First-principles data

NbNi4 intermetallic in Imma, #74, (011) slab, nonmagnetic calculation; r²SCAN; E_surf 2.49 J/m2
FeCoAl2 in P4/mmm, (100) surface; r²SCAN; E_surf 2.14 J/m2
(101) Ag8Hg16In7NbSe32 surface in P1, #1; r2SCAN+rVV10; E_surf 0.33 J/m2
YTa3N6 in Pmc21, (110) surface; r²SCAN; E_surf 1.22 J/m2
(310) luzonite-type Ga0.75Al0.25As surface; r²SCAN; E_surf 0.94 J/m2
Ba2GeO4 (barium orthogermanate) in Pna2_1, #33, (100) slab; r²SCAN; E_surf 0.74 J/m2
barium palladium antimonide BaPd3Sb in Imma, #74, (011) slab; r2SCAN+rVV10; E_surf 0.92 J/m2
strontium indium germanide Sr2InGe3 in Pnma, #62, (101) slab; r²SCAN; E_surf 0.67 J/m2
Heusler Ni2ZrGa in Fm-3m, (111) surface, no spin; r²SCAN; E_surf 1.95 J/m2
nickel iron sulfide Ni4FeS4 in I-42m, #121, (102) slab; r²SCAN; E_surf 0.60 J/m2
dysprosium nickel silicide DyNiSi2 in Cmcm, #63, (110) slab, nonmagnetic calculation; r²SCAN; E_surf 1.58 J/m2
BaPd3In2 in P6/mmm, (30-31) surface; r²SCAN; E_surf 0.96 J/m2